Simulation summary

* trigonal SnFe8Nb3 (P3m1, #156): r2SCAN meta-GGA C11 285 GPa, C12 104 GPa, C13 92.2 GPa, C33 279 GPa, C44 68.4 GPa, C14 2.7 GPa
* monoclinic FeAsSe (P2_1, #4): r2SCAN meta-GGA C44 106 GPa, C55 94.1 GPa, C66 118 GPa, C15 5.5 GPa, C25 -10.4 GPa, C35 -29.0 GPa
* PbBrCl (Pnma): r²SCAN+rVV10 C44 16.3 GPa, C55 12.7 GPa, C66 26.7 GPa
* monoclinic La4B2CI5 (C2/m, #12): r²SCAN+rVV10 C11 30.2 GPa, C12 11.7 GPa, C13 25.1 GPa, C22 94.2 GPa, C23 15.3 GPa, C33 40.6 GPa
* orthorhombic CaBa3Si2 (Ibam, #72): r2SCAN meta-GGA C11 28.5 GPa, C12 18.9 GPa, C13 6.9 GPa, C22 49.6 GPa, C23 20.0 GPa, C33 42.6 GPa
* NiAs-type TiS: r2SCAN meta-GGA C11 191 GPa, C12 113 GPa, C13 105 GPa, C33 305 GPa, C44 165 GPa
* monoclinic VHfO4 (P2/c, #13): r²SCAN+U C46 -0.1 GPa
* orthorhombic Zr (Ibam, #72): r2SCAN meta-GGA C11 102 GPa, C12 86.7 GPa, C13 59.9 GPa, C22 127 GPa, C23 62.9 GPa, C33 170 GPa
* Ca6Ag5Bi (Immm): r2SCAN meta-GGA C44 20.1 GPa, C55 17.7 GPa, C66 24.7 GPa
* orthorhombic V3AsN (Cmcm, #63): r2SCAN meta-GGA C11 223 GPa, C12 112 GPa, C13 120 GPa, C22 179 GPa, C23 124 GPa, C33 393 GPa
* hexagonal AlNiDy (P-62m, #189): r2SCAN meta-GGA C11 133 GPa, C12 57.6 GPa, C13 103 GPa, C33 112 GPa, C44 59.2 GPa
* monoclinic IrRh4Ni5 (C2/m, #12): r2SCAN meta-GGA C44 147 GPa, C55 85.7 GPa, C66 149 GPa, C15 21.2 GPa, C25 0.8 GPa, C35 -30.7 GPa